Calculated properties

Calculations on S trapped at a vacancy of Sc in ScAl (Pm-3m) (S next to 7 Sc and 3 Al, one Al atom moved from its own site to a site of Sc, including the vacancy's formation, S taken from H2S with release of H2, removed Sc referred to the pure element) with r²SCAN (remark: not checked against measurements) yield a solution energy E$_{sol}$ excluding zero-point energy of 0.51 eV and a solution energy E$_{sol}$ including zero-point energy of 0.41 eV.